Calculated properties

r2SCAN meta-GGA predicts that Au₂Se₂Sr [I4₁/amd, No. 141] has a modulus of elasticity in shear of 9 GPa and a tensile modulus of 25 GPa.
r2SCAN meta-GGA predicts that F₆LiRb₂Y [Fm-3m, No. 225] has a modulus of elasticity in shear of 20 GPa and a tensile modulus of 52 GPa.
r2SCAN meta-GGA predicts that Fe7Al3 [C2/m] has a modulus of elasticity in shear of 59 GPa and a tensile modulus of 157 GPa.
r2SCAN meta-GGA predicts that DyMgPd [P-62m, No. 189] has a modulus of elasticity in shear of 18 GPa and a tensile modulus of 50 GPa.
r²SCAN+rVV10 predicts that BiOSc₂ [P4/nmm, No. 129] has a modulus of elasticity in shear of 40 GPa and a tensile modulus of 106 GPa.
r²SCAN+rVV10 predicts that C₄N₄PtRb₂ [Imma, No. 74] has a modulus of elasticity in shear of 7 GPa and a tensile modulus of 18 GPa.
r²SCAN+U gives CuNbO₃ [C2/m, No. 12] a modulus of elasticity in shear of 25 GPa and a tensile modulus of 65 GPa.
r2SCAN meta-GGA predicts that N₅TiY₄ [Immm, No. 71] has a modulus of elasticity in shear of 133 GPa and a tensile modulus of 322 GPa.
r2SCAN meta-GGA gives FeHf₄₈Mg₁₅N₁₆ [Fmm2, No. 42] a modulus of elasticity in shear of 79 GPa and a tensile modulus of 196 GPa.
r²SCAN+rVV10 gives hexagonal Mn5Si3 [P63/mcm] a modulus of elasticity in shear of 89 GPa and a tensile modulus of 222 GPa.
DFT (PBEsol) predicts that ε1-Cu₃Ge has a modulus of elasticity in shear of 52 GPa and a tensile modulus of 139 GPa.
r²SCAN+U+rVV10 predicts that CrIn₃O₆ [Ia-3, No. 206] has a modulus of elasticity in shear of 74 GPa and a tensile modulus of 195 GPa.
r2SCAN meta-GGA predicts that BLuPt₃ [P4mm, No. 99] has a modulus of elasticity in shear of 57 GPa and a tensile modulus of 156 GPa.
r2SCAN meta-GGA gives O₃₂Sn₇TcW₈ [C2, No. 5] a modulus of elasticity in shear of 42 GPa and a tensile modulus of 104 GPa.
r2SCAN meta-GGA predicts that Ag₂BaF₄ [I4₁/a, No. 88] has a modulus of elasticity in shear of 9 GPa and a tensile modulus of 26 GPa.
DFT (PBEsol) predicts that Ge₂Pt₃ [Cmcm, No. 63] has a modulus of elasticity in shear of 54 GPa and a tensile modulus of 149 GPa.
r2SCAN meta-GGA gives Gd2OSeF2 [P63/m] a modulus of elasticity in shear of 51 GPa and a tensile modulus of 129 GPa.
r2SCAN meta-GGA gives NiOsSb₄ [P2₁/c, No. 14] a modulus of elasticity in shear of 66 GPa and a tensile modulus of 164 GPa.
r2SCAN meta-GGA predicts that Co5Al6 [P-3m1] has a modulus of elasticity in shear of 108 GPa and a tensile modulus of 261 GPa.
r²SCAN+rVV10 predicts that AuCd₂InS₂Se₂ [Cm, No. 8] has a modulus of elasticity in shear of 11 GPa and a tensile modulus of 30 GPa.
DFT (PBEsol) predicts that Ba2ZnTeO6 [Fm-3m] has a modulus of elasticity in shear of 61 GPa and a tensile modulus of 158 GPa.
r2SCAN meta-GGA predicts that GaGeO3 [R-3] has a modulus of elasticity in shear of 44 GPa and a tensile modulus of 122 GPa.
r2SCAN meta-GGA predicts that Cu₂MgSe₄Sn [Pmn2₁, No. 31] has a modulus of elasticity in shear of 22 GPa and a tensile modulus of 58 GPa.
r2SCAN meta-GGA gives Co₅InSc₁₂ [Immm, No. 71] a modulus of elasticity in shear of 39 GPa and a tensile modulus of 100 GPa.
r2SCAN meta-GGA predicts that Ge₃IrSr [I4mm, No. 107] has a modulus of elasticity in shear of 46 GPa and a tensile modulus of 119 GPa.
r2SCAN meta-GGA predicts that CdCu₂S₄Sn [Pmn2₁, No. 31] has a modulus of elasticity in shear of 25 GPa and a tensile modulus of 68 GPa.
r2SCAN meta-GGA predicts that Pb₃Sr₅ [I4/mcm, No. 140] has a modulus of elasticity in shear of 19 GPa and a tensile modulus of 45 GPa.
r2SCAN meta-GGA predicts that Ca₂O₈Pb₃ [C2/m, No. 12] has a modulus of elasticity in shear of 38 GPa and a tensile modulus of 101 GPa.
r2SCAN meta-GGA gives Ca13Nb3Si8O36 [P1] a modulus of elasticity in shear of 54 GPa and a tensile modulus of 138 GPa.
r2SCAN meta-GGA gives Mn3Co4Sn [I4/mmm] a modulus of elasticity in shear of 107 GPa and a tensile modulus of 269 GPa.
r²SCAN+rVV10 predicts that ottemannite Sn2S3 [Pnma] has a modulus of elasticity in shear of 19 GPa and a tensile modulus of 48 GPa.
r2SCAN meta-GGA gives AlMg₃Rh₄ [P4/mmm, No. 123] a modulus of elasticity in shear of 78 GPa and a tensile modulus of 199 GPa.